Calculated properties

m-O₂Zr, arsenic-for-zirconium substitution, charge -2, spin 1/2, about C1 symmetry, nucleus: O with 3 Zr at 2.06 to 2.16 Å, 2.97 Å from the atom with the most spin by r2SCAN on HSE06 geometries (remark: this charge is never the stable one; in a test radical the isotropic part was over 25% off the all-electron value) => ¹⁷O Fermi contact term -13.2 MHz, ¹⁷O dipolar hyperfine coupling T (A∥ = a_iso + 2T) -1.79 MHz
HfO₄Si (space group I4₁/amd), aluminum-for-silicon substitution, charge +1, spin 1, about C2 symmetry, nucleus: O with 1 Si at 1.63 Å and 2 Hf at 2.13 to 2.27 Å, 2.79 Å from the atom with the most spin, mean of 2 alike by DD-PBE0 on HSE06 geometries (remark: a lower, rearranged state exists) => ¹⁷O Fermi contact term -1.34 MHz, ¹⁷O dipolar hyperfine coupling T (A∥ = a_iso + 2T) -2.04 MHz, ¹⁷O quadrupole coupling constant -2.55 MHz, spin density integrated over the atom's Voronoi cell 0.020 electrons
GaInO₄Zn (space group P2/m), magnesium-vacancy pair (Mg_Zn–V_Zn), Ga and Zn ordered in rows, charge -1, spin 1/2, about C1 symmetry, nucleus: O with 2 Ga at 1.87 to 2.15 Å and 2 Zn at 2.00 to 2.03 Å, 2.53 Å from the atom with the most spin by r2SCAN on HSE06 geometries (remark: this charge is never the stable one; in a test radical the isotropic part was over 25% off the all-electron value) => ¹⁷O Fermi contact term -10.9 MHz, ¹⁷O dipolar hyperfine coupling T (A∥ = a_iso + 2T) -14.9 MHz
α-Al2O3 (space group R-3c), interstitial N, charge +1, spin 1, about C1 symmetry, nucleus: O with 4 Al at 1.89 to 1.99 Å, 2.47 Å from the atom with the most spin by DD-PBE0 on HSE06 geometries (remark: a lower, rearranged state exists; the ground state is unsure) => ¹⁷O Fermi contact term -10.3 MHz, ¹⁷O dipolar hyperfine coupling T (A∥ = a_iso + 2T) -3.27 MHz, ¹⁷O quadrupole coupling constant 2.54 MHz, spin density integrated over the atom's Voronoi cell 0.035 electrons
α-quartz O₂Si, iridium-for-silicon substitution, charge -3, spin 1, about C1 symmetry, nucleus: O with 1 Si at 1.56 Å and 1 Ir at 2.18 Å, 2.18 Å from the atom with the most spin by DD-PBE0 on HSE06 geometries (remark: the ground state is unsure) => ¹⁷O Fermi contact term -58.9 MHz, ¹⁷O dipolar hyperfine coupling T (A∥ = a_iso + 2T) -8.69 MHz, ¹⁷O quadrupole coupling constant -3.77 MHz, spin density integrated over the atom's Voronoi cell 0.136 electrons
m-HfO₂, iron-for-hafnium substitution, charge +1, spin 5/2, about C1 symmetry, nucleus: O with 1 Fe at 1.87 Å and 2 Hf at 2.09 to 2.10 Å, 1.87 Å from the atom with the most spin by r2SCAN on HSE06 geometries (remark: in a test radical the isotropic part was over 25% off the all-electron value) => ¹⁷O Fermi contact term -4.11 MHz, ¹⁷O dipolar hyperfine coupling T (A∥ = a_iso + 2T) 2.86 MHz
wurtzite OZn (space group P6₃mc), silicon-vacancy pair (Si_Zn–V_Zn), charge +2, spin 1, about Cs symmetry, nucleus: O with 3 Zn at 2.00 to 2.01 Å, with the most spin, mean of 2 alike by DD-PBE0 on HSE06 geometries => ¹⁷O Fermi contact term -25.6 MHz, ¹⁷O dipolar hyperfine coupling T (A∥ = a_iso + 2T) -62.0 MHz, ¹⁷O quadrupole coupling constant -13.1 MHz, spin density integrated over the atom's Voronoi cell 0.847 electrons
ZrSiO4 (space group I41/amd), vacancy of Zr, charge +1, spin 1/2, about C1 symmetry, nucleus: O with 1 Si at 1.60 Å and 2 Zr at 2.15 to 2.30 Å, 2.76 Å from the atom with the most spin by PBEsol on HSE06 geometries (remark: the state is in doubt) => ¹⁷O Fermi contact term -0.32 MHz, ¹⁷O dipolar hyperfine coupling T (A∥ = a_iso + 2T) -6.37 MHz, ¹⁷O quadrupole coupling constant -2.16 MHz, spin density integrated over the atom's Voronoi cell 0.038 electrons
rutile TiO2 (space group P42/mnm), Mg on Ti's site, charge -1, spin 1/2, about Cs symmetry, nucleus: O with 3 Ti at 1.93 to 1.99 Å, 2.72 Å from the atom with the most spin, mean of 2 alike by r2SCAN on HSE06 geometries (remark: this charge is never the stable one; in a test radical the isotropic part was over 25% off the all-electron value) => ¹⁷O Fermi contact term -9.27 MHz, ¹⁷O dipolar hyperfine coupling T (A∥ = a_iso + 2T) -6.88 MHz
ordered Hf₀.₅Zr₀.₅O₂ (space group Pc), oxygen self-interstitial, polar orthorhombic phase, Hf and Zr in alternate (001) planes, charge +1, spin 1/2, about C1 symmetry, nucleus: O with 2 Hf at 2.06 to 2.10 Å and 1 Zr at 2.19 Å, 3.4 Å from the atom with the most spin by DD-PBE0 on HSE06 geometries (remark: this charge is never the stable one) => ¹⁷O Fermi contact term -4.57 MHz, ¹⁷O dipolar hyperfine coupling T (A∥ = a_iso + 2T) -4.22 MHz, ¹⁷O quadrupole coupling constant 1.74 MHz, spin density integrated over the atom's Voronoi cell 0.024 electrons
bixbyite In₂O₃ (space group Ia3̄), tin-vacancy pair (Sn_In–V_In), charge -1, spin 1/2, on the In site with 6 O at a mean 2.18 Å and the In site with 6 O at a mean 2.19 Å, about C1 symmetry, nucleus: O with 3 In at 2.20 to 2.28 Å, with the most spin by HSE06 hybrid DFT (remark: this charge is never the stable one) => ¹⁷O Fermi contact term -49.9 MHz, ¹⁷O dipolar hyperfine coupling T (A∥ = a_iso + 2T) -126 MHz, ¹⁷O quadrupole coupling constant -14.1 MHz, nuclear quadrupole coupling asymmetry η 0.11, spin density integrated over the atom's Voronoi cell 0.863 electrons, s contribution to the site's PAW-sphere spin magnetisation 0.013 electrons
Si2N2O (space group Cmc21), vacancy of N, charge +2, spin 1/2, about C1 symmetry, nucleus: O with 2 Si at 1.59 to 1.67 Å, 3.64 Å from the atom with the most spin by PBEsol on HSE06 geometries (remark: this charge is never the stable one) => ¹⁷O Fermi contact term -40.6 MHz, ¹⁷O dipolar hyperfine coupling T (A∥ = a_iso + 2T) -4.85 MHz, ¹⁷O quadrupole coupling constant -5.27 MHz, spin density integrated over the atom's Voronoi cell 0.038 electrons